{"compound": "hexagonal InN", "system": "silver-for-indium substitution", "method": "DD-RSH-CAM", "shortest Ag–N bond length, q = +2 [Å]": 2.07, "silver displacement from the lattice site in the +2 charge state [Å]": 0.91}
{"compound": "amorphous oxide with a metal composition of In:Ga:Zn = 5:1:6", "system": "Zn atom (bonded to 4 O; to 5 O without the defect; 2.79 Å from the defect) at an O vacancy (charge +2; the missing O was bonded to 1 In and 2 Zn; nearest metals In at 2.2 Å, Zn at 2.7 Å, Zn at 2.8 Å, Zn at 2.8 Å and Zn at 3.0 Å)", "method": "r²SCAN", "remark": "not checked against measurements; a learned potential made the glass; includes a lasting rearrangement of the glass; without the cell's charged background, about 0.2 eV higher per unit of positive charge; with the core hole its sign may differ", "initial-state Zn 1s core-level binding energy shift relative to the Zn average in the defect-free film [eV]": 0.09, "Zn 1s BE shift (initial state only, same atom, defective minus pristine) [eV]": 0.00}
{"compound": "hydroxylated α-Al2O3(0001) surface bearing 15.3 bridging OH per nm²", "system": "reaction O-H* + O-Y(OH)2* → (O)2Y(OH)* + H2O (condensation; following O-H* + YCp3 → O-Y(C5H5)2* + CpH and then O-Y(C5H5)2* + H2O → O-Y(C5H5)(OH)* + CpH and then O-Y(C5H5)(OH)* + H2O → O-Y(OH)2* + CpH; the grafted Y is bonded to one O and two OH of the surface), computational cell spanning 1.37 nm^2", "method": "rev-vdW-DF2//r2SCAN+rVV10", "remark": "not checked against measurements", "reaction energy to the separated products [eV]": 1.49, "ΔE (reaction, separated products, best site found) [eV]": 1.17, "energy change to the adsorbed products, before desorption [eV]": 0.60, "energy of desorption of the volatile reaction product [eV]": 0.89}
{"compound": "zircon (ZrSiO4)", "system": "vacancy-phosphorus pair (Va_O–P_Si), charge -3, atom: O with 1 P at 1.68 Å and 2 Zr at 2.16 to 2.36 Å, 1.5 Å from the defect", "method": "HSE06 ΔSCF on r2SCAN geometries", "remark": "such values missed their lab check", "ΔBE(O 1s) vs. defect-free bulk [eV]": -1.28}